{"compound": "NbSnSe4", "space_group": "C2/m", "system": "sheet, 1 layer", "method": "rev-vdW-DF2", "enthalpy of formation [eV atom⁻¹]": -0.4}
{"compound": "Cr3Pd2", "system": "(110) thin film, about 8 Å thick, with vanadium in place of the outermost chromium", "method": "HSE06", "density of states within about 0.2 eV of the Fermi energy [states/eV per atom]": 0.604}
{"compound": "Pt5Au4", "space_group": "I4/mmm, tetragonal", "method": "EAM (force field)", "mean atomic volume [A^3/atom]": 17}
{"compound": "Zr3TiPt4Pd8", "space_group": "I4/mmm, tetragonal", "method": "r2SCAN+SOC", "mean atomic volume [A^3/atom]": 16}
{"compound": "Hf3ZrIr4Sb4", "space_group": "P-42m, tetragonal", "method": "PET-OMat-S (machine-learned potential)", "Debye temperature from elastic constants [K]": 268.5}
{"compound": "Pb4SeTe3", "space_group": "Cmmm, orthorhombic", "system": "neutral Pb on the Te site (Pb_Te) (site 2 of 2), 32 atoms per supercell, pure elements as reference", "method": "r2SCAN", "energy of formation [eV]": 2.4}
{"compound": "BaBi2As", "space_group": "C2/m, monoclinic", "method": "PBEsol", "density of states within about 0.4 eV of the Fermi energy [states/eV per atom]": 0.307, "enthalpy of mixing ΔH_mix from the C2/m end members BaAs3 and BaBi3 [meV atom⁻¹]": 64.74}
{"compound": "BaCaZn", "space_group": "P4/nmm", "system": "(100) surface, 9.6 Å film", "method": "r2SCAN", "mean nearest-neighbour distance [Å]": 3.216, "slab thickness d between the centres of the outermost atoms [Å]": 7.988, "min. internuclear distance [Å]": 2.971}
{"compound": "Te4As3PS2", "space_group": "Cm", "method": "LDA", "calculated VBM–CBM gap [eV]": 0.4}
{"compound": "Na3Sr3La3O2F16", "space_group": "P1", "system": "close pair", "method": "HISS", "calculated width of the largest electronic gap close to E_F [eV]": 7.039, "calculated HOMO-LUMO energy gap ΔE_HL [eV]": 7.039}
{"compound": "Ta3C2", "space_group": "R-3c, rhombohedral", "method": "PET-OMat-S (machine-learned potential)", "Voigt–Reuss–Hill shear modulus [GPa]": 128.4, "E_Hill [GPa]": 333.1, "single-crystal elastic constant C11 [GPa]": 424.6, "single-crystal elastic constant C12 [GPa]": 179.1, "single-crystal elastic constant C13 [GPa]": 203.2, "single-crystal elastic constant C33 [GPa]": 444.8}
{"compound": "(11-20)-oriented GaAlAs2 surface", "space_group": "P-3m1, trigonal", "system": "9.4 Å slab", "method": "SCAN+rVV10", "remark": "doubtful: the cell's symmetry or starting geometry may have kept it from a lower structure", "WF [eV]": 5.4}